Compound  Symmetry  Theory  Result
Ca3LaP2N  Immm  r2SCAN + SOC  spin-splitting energy ΔE (VB) 0.00 meV; linear-in-k valence-band spin-splitting parameter 0.00 eV Å; conduction-band spin splitting Δ_c 0.00 meV; spin-splitting strength α in the conduction band 0.00 eV Å
Pd4Au  Immm  r²SCAN  free-carrier plasma energy without interband screening 5.56 eV; unscreened plasma energy (minimum over polarisation directions) 5.27 eV; −ε′/ε″ (633 nm) 0.79; solar absorptivity of the opaque material 27 %; visible light transmittance of a 10 nm film 25 %; hyperbolic window width 0.00 eV